Task: estimate the Boltzmann equation in r2SCAN+rVV10 result for BiSe₂ (space group C2/m, #12).
Answer: wave-like tunneling fraction of the lattice thermal conductivity at 300 K from the Boltzmann transport equation with r2SCAN 10.80 %, κ_lat anisotropy (most conductive over least conductive direction) at T = 300 K in r2SCAN with a dispersion correction 3.88, minimum principal component of κ_ph(300 K) from the BTE at the r²SCAN level 0.51 W m⁻¹ K⁻¹, mean phonon Γ/ω (r2SCAN+vdW, 300 K) 3.8 % and orientation-averaged phonon thermal conductivity at 300 K from r²SCAN Boltzmann transport calculations 1.21 W m⁻¹ K⁻¹

Q: What does Boltzmann equation in r2SCAN give for CdBeS₂ (space group I4̄2d, #122)?
A: The wave-like tunneling fraction of the lattice thermal conductivity at 300 K from the Boltzmann transport equation with r2SCAN is 1.46 %, the κ_L,max/κ_L,min at 300 K (r2SCAN, BTE) is 1.35, the minimum principal component of κ_ph(300 K) from the BTE at the r²SCAN level is 7.31 W m⁻¹ K⁻¹, the average frequency-normalised phonon linewidth at 300 K (Boltzmann transport, r2SCAN) is 1.20 % and the orientation-averaged phonon thermal conductivity at 300 K from r²SCAN Boltzmann transport calculations is 9.04 W m⁻¹ K⁻¹.

Q: What does Boltzmann equation in r2SCAN give for LaGaOSe₂ (space group Pca2₁, #29)?
A: The wave-like tunneling fraction of the lattice thermal conductivity at 300 K from the Boltzmann transport equation with r2SCAN is 4.23 %, the κ_L,max/κ_L,min at 300 K (r2SCAN, BTE) is 2.54, the minimum principal component of κ_ph(300 K) from the BTE at the r²SCAN level is 2.06 W m⁻¹ K⁻¹, the average frequency-normalised phonon linewidth at 300 K (Boltzmann transport, r2SCAN) is 1.58 % and the orientation-averaged phonon thermal conductivity at 300 K from r²SCAN Boltzmann transport calculations is 3.93 W m⁻¹ K⁻¹.

Task: estimate the Boltzmann equation in r2SCAN result for InV₂O₅ (space group Cmcm, #63).
Answer: wave-like tunneling fraction of the lattice thermal conductivity at 300 K from the Boltzmann transport equation with r2SCAN 10.82 % and average frequency-normalised phonon linewidth at 300 K (Boltzmann transport, r2SCAN) 3.53 %

Task: estimate the Boltzmann equation in r2SCAN+rVV10 result for BiSc(BO3)2 (space group R-3).
Answer: wave-like tunneling fraction of the lattice thermal conductivity at 300 K from the Boltzmann transport equation with r2SCAN 9.55 %, κ_L,max/κ_L,min at 300 K (r2SCAN, BTE) 1.30, minimum principal component of κ_ph(300 K) from the BTE at the r²SCAN level 4.06 W m⁻¹ K⁻¹, average frequency-normalised phonon linewidth at 300 K (Boltzmann transport, r2SCAN) 2.51 % and orientation-averaged phonon thermal conductivity at 300 K from r²SCAN Boltzmann transport calculations 4.86 W m⁻¹ K⁻¹

Task: estimate the Boltzmann equation in r2SCAN result for ZrSnO₄ (space group Cmmm, #65).
Answer: wave-like tunneling fraction of the lattice thermal conductivity at 300 K from the Boltzmann transport equation with r2SCAN 1.23 %, κ_L,max/κ_L,min at 300 K (r2SCAN, BTE) 1.62, minimum principal component of κ_ph(300 K) from the BTE at the r²SCAN level 24.21 W m⁻¹ K⁻¹, average frequency-normalised phonon linewidth at 300 K (Boltzmann transport, r2SCAN) 1.27 %, orientation-averaged phonon thermal conductivity at 300 K from r²SCAN Boltzmann transport calculations 29.75 W m⁻¹ K⁻¹ and direction-averaged κ_L (r2SCAN, 300 K, 20 nm grains) 9.47 W m⁻¹ K⁻¹

Task: estimate the Boltzmann equation in r2SCAN result for half-Heusler TiPdSn (space group F4̄3m, #216).
Answer: wave-like tunneling fraction of the lattice thermal conductivity at 300 K from the Boltzmann transport equation with r2SCAN 0.49 %, κ_L,max/κ_L,min at 300 K (r2SCAN, BTE) 1.00, minimum principal component of κ_ph(300 K) from the BTE at the r²SCAN level 14.55 W m⁻¹ K⁻¹, average frequency-normalised phonon linewidth at 300 K (Boltzmann transport, r2SCAN) 0.57 %, orientation-averaged phonon thermal conductivity at 300 K from r²SCAN Boltzmann transport calculations 14.55 W m⁻¹ K⁻¹ and direction-averaged κ_L (r2SCAN, 300 K, 20 nm grains) 3.35 W m⁻¹ K⁻¹

Q: What does Boltzmann equation in r2SCAN give for SrWN₃ (space group P1, #1)?
A: The wave-like tunneling fraction of the lattice thermal conductivity at 300 K from the Boltzmann transport equation with r2SCAN is 2.17 %, the κ_L,max/κ_L,min at 300 K (r2SCAN, BTE) is 2.18, the minimum principal component of κ_ph(300 K) from the BTE at the r²SCAN level is 4.44 W m⁻¹ K⁻¹, the average frequency-normalised phonon linewidth at 300 K (Boltzmann transport, r2SCAN) is 1.39 %, the orientation-averaged phonon thermal conductivity at 300 K from r²SCAN Boltzmann transport calculations is 6.93 W m⁻¹ K⁻¹ and the direction-averaged κ_L (r2SCAN, 300 K, 20 nm grains) is 2.92 W m⁻¹ K⁻¹.

Task: estimate the Boltzmann equation in r2SCAN result for CdGaSbS (space group R3m, #160).
Answer: wave-like tunneling fraction of the lattice thermal conductivity at 300 K from the Boltzmann transport equation with r2SCAN 0.43 %, κ_L,max/κ_L,min at 300 K (r2SCAN, BTE) 1.18, minimum principal component of κ_ph(300 K) from the BTE at the r²SCAN level 10.24 W m⁻¹ K⁻¹, average frequency-normalised phonon linewidth at 300 K (Boltzmann transport, r2SCAN) 1.02 % and r2SCAN direction-averaged lattice thermal conductivity κ_L at 300 K 11.45 W m⁻¹ K⁻¹

Q: What does Boltzmann equation in r2SCAN give for HfTi₂N₄ (space group Cmcm, #63)?
A: The wave-like tunneling fraction of the lattice thermal conductivity at 300 K from the Boltzmann transport equation with r2SCAN is 8.17 % and the average frequency-normalised phonon linewidth at 300 K (Boltzmann transport, r2SCAN) is 3.21 %.

Task: estimate the Boltzmann equation in r2SCAN+rVV10 result for CaLa2S4 (space group I-42d).
Answer: wave-like tunneling fraction of the lattice thermal conductivity at 300 K from the Boltzmann transport equation with r2SCAN 11.47 %, κ_L,max/κ_L,min at 300 K (r2SCAN, BTE) 1.17, minimum principal component of κ_ph(300 K) from the BTE at the r²SCAN level 1.80 W m⁻¹ K⁻¹, average frequency-normalised phonon linewidth at 300 K (Boltzmann transport, r2SCAN) 2.13 % and direction-averaged lattice thermal conductivity κ_L at 300 K from dispersion-corrected r2SCAN 2 W m⁻¹ K⁻¹
Experimentally, CaLa2S4 (cubic Th3P4 type, I-43d) has a thermal conductivity of 1.68 W/(m K) (ceramic).

Q: What does Boltzmann equation in r2SCAN give for lithium niobate-type MgTiO₃?
A: The wave-like tunneling fraction of the lattice thermal conductivity at 300 K from the Boltzmann transport equation with r2SCAN is 4.13 %, the κ_L,max/κ_L,min at 300 K (r2SCAN, BTE) is 1.04, the minimum principal component of κ_ph(300 K) from the BTE at the r²SCAN level is 12.19 W m⁻¹ K⁻¹, the average frequency-normalised phonon linewidth at 300 K (Boltzmann transport, r2SCAN) is 1.30 % and the r2SCAN direction-averaged lattice thermal conductivity κ_L at 300 K is 12.56 W m⁻¹ K⁻¹.
Measurements on MgTiO3 (R-3) find a thermal conductivity of 6.7 W/(m K) (ceramic, 298 K, 1.7% porosity).